filled skutterudite CeFe4P12 in Im-3
functional: LAK
spin moment of cerium: 0.64 μ_B

Ce3Pd3Bi4 in I-43d
functional: r2SCAN+D4
spin moment of cerium: 0.89 μ_B

CePt in Cmcm
functional: GGA-PBEsol
spin moment of cerium: 0.36 μ_B

CeRhAs in Pnma
functional: revPBE+D3
spin moment of cerium: 0.00 μ_B

Ce15B8N25 in R-3c
functional: BLYP
spin moment of cerium: 0.56 μ_B

CeSn3 in Pm-3m
functional: r2SCANh
spin moment of cerium: 1.01 μ_B

A-type Ce2O3
functional: LAK
spin moment of cerium: 0.92 μ_B

CeIr2 in Fd-3m
functional: r²SCAN
spin moment of cerium: 0.38 μ_B